Computed values

compound, system, functional, remark, ε_vert(0→+1) − E_VBM(Al₀.₂₅Ga₀.₇₅N) [eV], reorganisation energy released in charge state +1 after vertical charge transition from 0 [eV], ΔQ (+1/0) [amu^½ Å]
N vacancy close to the Al₀.₂₅Ga₀.₇₅N(0001)/Al₂O₃ interface, "depth 1.5 Å in Al₀.₂₅Ga₀.₇₅N from interface 1 (Ga-polar (0001) Al₀.₂₅Ga₀.₇₅N/Al₂O₃), site with 1 Al and 3 Ga neighbours", hybrid DFT (HSE06), one site in one model; one charge is only metastable; the defect moves or rebonds away from this site; this method missed its lab check; includes rebonding, 2.21, 1.96, 14.5